Relaxed structures from a DFT study of the aqueous equilibrium [As(HPO4)(OH)4]⁻ ⇌ [AsO2(HPO4)(OH)]²⁻ + H2O + H⁺; ligand, in any protonation state: phosphate

They can include metastable forms and fragments. Learned potentials proposed many of the starting structures.

A dissolved species (1 As, 2 H, 7 O and 1 P atoms, charge -2, singlet), relaxed in B3LYP-D4 in a continuum of water:
11
pbc="F F F"
As -0.647 1.362 -0.184
O 0.823 0.422 -0.681
P 1.003 -1.099 -0.119
O -0.278 -1.831 -0.428
O 1.125 -0.857 1.47
O 2.297 -1.641 -0.615
O -1.9 0.354 -0.927
O -0.691 1.216 1.477
O -0.609 2.83 -0.929
H 0.458 -0.177 1.756
H -1.581 -0.579 -0.819

A dissolved species (1 As, 2 H, 7 O and 1 P atoms, charge -2, singlet), relaxed in B3LYP-D4 in a continuum of water:
11
pbc="F F F"
As -0.14 0.685 -1.251
O 1.163 0.021 -0.281
P 0.716 -0.72 1.197
O -0.24 -1.822 0.744
O 2.023 -1.176 1.778
O 0.005 0.41 1.937
O -1.197 -0.692 -1.456
O -0.923 1.781 -0.135
O 0.3 1.388 -2.658
H -1.002 -1.281 -0.654
H -0.704 1.406 0.78

A dissolved species (1 As, 4 H, 8 O and 1 P atoms, charge -2, singlet), relaxed in B3LYP-D4 in a continuum of water:
14
pbc="F F F"
As 0.39 -0.901 0.019
O 0.399 0.849 -0.862
P -0.514 2.041 -0.35
O -0.229 3.302 -1.108
O -0.018 2.241 1.176
O -1.953 1.549 -0.345
O 0.48 -2.686 0.461
O -1.325 -1.069 -0.397
O 1.572 -1.254 -1.263
O 0.786 -0.245 1.516
H 0.318 1.346 1.502
H -0.029 -2.839 1.273
H 1.839 -2.185 -1.167
H -1.716 -0.149 -0.457

A dissolved species (1 As, 4 H, 8 O and 1 P atoms, charge -2, singlet), relaxed in B3LYP-D4 in a continuum of water:
14
pbc="F F F"
As 0.408 0.762 0.479
O 0.546 -0.725 -0.654
P -0.737 -1.715 -0.927
O -1.121 -2.219 0.474
O -1.805 -0.783 -1.52
O -0.246 -2.789 -1.869
O 0.454 2.172 1.615
O -0.904 1.449 -0.468
O -0.056 -0.245 1.838
O 2.09 1.103 0.035
H -1.33 0.686 -0.988
H 2.358 0.444 -0.631
H 0.799 2.957 1.162
H -0.455 -1.097 1.453

A dissolved species with 12 outer waters (1 As, 26 H, 19 O and 1 P atoms, charge -2, singlet), relaxed in B3LYP-D4 in a continuum of water:
47
pbc="F F F"
As -0.358 1.514 -0.445
O 0.288 -0.145 -0.569
P -0.56 -1.515 -0.738
O -1.94 -1.135 -1.222
O -0.605 -2.113 0.729
O 0.249 -2.443 -1.59
O -1.551 1.528 -1.734
O -1.117 1.699 1.032
O 0.894 2.529 -0.817
H -1.155 -1.55 1.388
H -1.952 0.622 -1.74
O -4.11 -0.613 0.436
H -3.382 -0.817 -0.195
H -4.118 0.37 0.486
O 2.394 -1.405 -2.896
H 2.801 -2.125 -3.401
H 1.584 -1.803 -2.491
O -3.806 2.158 0.743
H -2.829 2.064 0.869
H -4.144 2.437 1.607
O 0.278 4.789 -2.235
H 0.895 5.462 -1.913
H 0.497 3.979 -1.711
O -1.998 -0.588 2.264
H -2.867 -0.684 1.809
H -1.655 0.264 1.894
O 3.323 1.696 0.22
H 2.465 1.982 -0.172
H 3.475 0.783 -0.128
O 0.274 2.073 3.319
H -0.228 1.961 2.472
H -0.262 1.617 3.986
O 2.101 -4.113 -0.344
H 2.399 -3.555 0.393
H 1.434 -3.548 -0.797
O 2.575 0.66 2.683
H 1.756 1.138 2.952
H 2.855 1.101 1.844
O 3.712 -0.94 -0.49
H 3.134 -1.344 0.195
H 3.27 -1.128 -1.35
O 2.146 -1.857 1.692
H 1.201 -1.931 1.465
H 2.244 -0.964 2.111
O -3.013 -2.132 -3.542
H -2.628 -1.788 -2.702
H -3.964 -2.189 -3.367
